{"compound": "rhombohedral Sn2NCl", "space_group": "R-3m", "method": "PET-OMAD-S (machine-learned potential)", "frequency of the lowest Γ-point optical mode (negative values denote imaginary frequencies) [1/cm]": -45.93}
{"compound": "orthorhombic PtTiSi", "space_group": "Pnma", "system": "-0.8% biaxial strain parallel to (001)", "method": "DFT (PBE)", "frequency of the lowest Γ-point optical mode (negative values denote imaginary frequencies) [1/cm]": 75.56}